{"compound": "surface reaction H2O(ads) + Br(ads) → HBr(ads) + OH(ads) on Mo(111)", "method": "rev-vdW-DF2", "remark": "this method missed its lab check; the saddle is mainly another motion than the bond's breaking", "activation energy relative to the separately adsorbed reactants [eV]": 1.51}